Calculated properties

Formula  Case  Theory  Remark  Result
AlMeCl2 adsorbed on bare W(110)  coverage 0.88 per nm², intact  vdW-DF2  at best metastable, as a reacted form is lower in r2SCAN+rVV10  shortest bond from adsorbate Al to surface W 2.77 Å
AlMe3 adsorbed on bare WC(0001), ending in W  coverage 1.14 per nm², intact  r2SCAN+rVV10  at best metastable, as a reacted form is lower in r2SCAN+rVV10  shortest bond from adsorbate Al to surface W 2.72 Å; shortest bond from adsorbate C to surface W 2.60 Å; shortest bond from adsorbate H to surface W 2.23 Å; largest change in Al-C bond length on adsorption 0.047 Å; largest change in C-H bond length on adsorption 0.021 Å